DFT results

compound & space group & theory & formation energy from the elements [eV per atom] \\
\hline
trigonal NaSnC8 & P-3m1 & r2SCAN+rVV10 & -0.01 \\